Crystal, Symmetry, Method, Compressional wave velocity v_p [km/s], Transverse sound velocity v_t [km/s], Θ_D [K], expt.
pyrochlore KOs₂O₆, -, vdW-DF3-opt2, 6.06, 3.51, 475, Debye temperature 280 K (β-pyrochlore)
cubic ytterbium, Fm-3m, revPBE+D3, 2.11, 1.23, 114, "Yb (fcc, Fm-3m): longitudinal speed of sound 1820 m/s; Yb (α): Debye temperature 118 K (0 K, from elastic constants)"